## nitrogen-vacancy–hydrogen complex near the interface of Si3N4-capped polar GaN, Si3N4/GaN interface #1 (Ga-polar, (0001)), 1.5 Å on the amorphous Si3N4 side
r²SCAN results
remark: one site in one model; one charge is only metastable; the glass itself may hold the carrier; the passivant doesn't stay bonded at the defect; the defect moves or rebonds away from this site; the same calculation in HSE06 missed its lab check
ε(+1/0) − E_VBM, GaN: 0.32 eV

## gaseous TiCl2(NEt2), name: dichloro(diethylamido)titanium
G0W0@ωB97X-D3(BJ)//ωB97X-D3(BJ) results
remark: not checked against measurements
E_B of occupied level 19 (numbered from the HOMO, degenerate levels grouped): 24.0 eV
E_B of occupied level 20 (numbered from the HOMO, degenerate levels grouped): 24.8 eV
E_B of occupied level 21 (numbered from the HOMO, degenerate levels grouped): 27.9 eV

## the aqueous oxidation of the Ge-Ge bond of GeH(GeH3)2-GeH3 (a cluster model of germanium) by H2O2 with NH3, 3 further explicit waters, etchant at 1 mol/L, its parts already together, one-step oxidation
r²SCAN-D4/SMD//B3LYP-D4 results
remark: this method missed its lab check
ΔG(separated reactants → reactant complex) at 25 °C: 22.2 kJ mol⁻¹
G_TS − G_reactants (separated reactants) for making 2 Ge-O bonds and breaking Ge-Ge and O-O, at 25 °C: 102.4 kJ mol⁻¹
Gibbs free energy of the product complex relative to the separated reactants at 25 °C: -308.4 kJ mol⁻¹

## solid Mg(C14H29N2Si)2 (C14H29N2Si has SMILES C[Si](C)(CN1CCCCC1)[N-]C1CCCCC1), 4 formula units per primitive cell of the P2/c molecular crystal
PBE0-D4//rev-vdW-DF2 results
remark: the same calculation in rev-vdW-DF2 missed its lab check on differences between like compounds
ΔE_sub (static, no vibrations): 143.3 kJ mol⁻¹
estimated sublimation enthalpy ΔH_sub at 298 K (static ΔE_sub − 2RT): 138.3 kJ mol⁻¹
D4 dispersion contribution to the static sublimation energy: 170.5 kJ mol⁻¹

## 4H-SiC (space group P63mc), C on Si's site next to Sc on Si's site, 4H polytype, charge 0, spin 1/2, on the hexagonal site of Si and the quasi-cubic site of Si, about Cs symmetry, nucleus: C with 4 Si at 1.88 Å, 2.9 Å from the atom with the most spin, mean of 2 alike
r²SCAN on HSE06 geometries results
spin density integrated over the atom's Voronoi cell: 0.048 electrons

## α-alumina, Ta-for-Al substitution, charge -1, spin 3/2, about C3 symmetry, nucleus: Al with 6 O at 1.81 to 1.98 Å, 3.55 Å from the atom with the most spin, mean of 3 alike
HSE results
remark: the isotropic part lacks core polarization
²⁷Al isotropic hyperfine coupling constant: 8.08 MHz
axial part b of the aluminum-27 hyperfine interaction (A∥ = A_iso + 2b): 0.57 MHz

## α-cristobalite SiO2(101) with 4.9 single silanols per nm², band of the C-C stretch of CH2 bonded to two C (mixed with the bend of CH bonded to two C and Ir; rock of CH2 bonded to two C; the 3rd highest in wavenumber of 4 such; one mode per cell) at the reacting site after the step O-H* + Ir(EtCp)(cod) → O-Ir(cod)* + EtCpH (cod = 1,5-cyclooctadiene), 1.6 nm² cell
GGA-PBEsol results
remark: not checked against measurements; another conformer than in r2SCAN+rVV10; the product may have lower forms
IR band intensity per simulation cell (electric field along the surface normal): 0.8 km/mol

## added hydrogen atom in amorphous Ti42C17N41, in one cell, at the most stable site, with nearby atoms C 1.10, N 2.11, N 2.48 Å away, without zero-point energy
RPBE on rescaled r²SCAN geometries results
remark: not checked against measurements; a learned potential made the glass
incorporation energy per atom at the most stable site (H2 gas reference): -0.29 eV

## Al2O3/GaN(0001), added F atom (bonded to 2 Ga at 2.06 to 2.16 Å with an angle of 121°; 1.3 Å into the GaN from the interface at the Ga face (0001) of GaN) at an N vacancy with added F (charge +2; 1.3 Å into the GaN from the interface at the Ga face (0001) of GaN) in a stack
PBEsol ΔSCF on HSE06 geometries results
remark: atoms' shifts narrowly missed their lab check; one small model of the interface; the glass has partly ordered
F 1s BE referenced to the GaN VBM (calibrated to a single experimental peak): 685.78 eV

## GaN:Zn,Zr (8.33 and 8.33 cat%, respectively), layered hexagonal structure with the layers fixed flat, lattice-matched in plane to wurtzite (0001), biaxially strained by +2%, one SQS supercell (Ga40Zn4Zr4N48)
HSE06 on r²SCAN+rVV10 geometries results
remark: this method missed its lab check
calculated bandgap (counting any defect levels): 2.60 eV

## θ-phase TaN(0001) with one monolayer of NH occupying the lattice sites of the next N layer, reaction N-Ta(NtBu)(NEt2)2* + NH2 → N-Ta(NtBu)(NEt2)(NEtCHMe)* + NH3 (hydrogen abstraction by a radical; following N-H* + Ta(NtBu)(NEt2)3 → N-Ta(NtBu)(NEt2)2* + HNEt2; the grafted Ta is bonded to one N of the surface), A = 0.89 nm² per surface cell
r²SCAN+rVV10 results
remark: a structure isn't fully relaxed; its electronic state is in doubt
zero-point vibrational contribution to the energy of the activated complex, relative to the separated reactants: 0.00 eV
zero-point vibrational contribution to ΔE_ads in the pre-reaction state: 0.04 eV
zero-point vibrational contribution to the energy of reaction, from isolated reactants to isolated products: 0.04 eV

## Ru(CH3)Cp(CO)2 adsorbed on Ru(0001) precovered with 6.3 CH3 per nm², in-plane cell area 1.59 nm²
r²SCAN+rVV10//rev-vdW-DF2 results
remark: the same calculation in rev-vdW-DF2 missed its lab check on clean surfaces; the layer rearranges into a higher form than its reference, and a lower one may exist; it may split as it lands; the search may have missed a lower arrangement of the layer
ΔE_ads relative to the clean surface (positive = weaker adsorption): 1.72 eV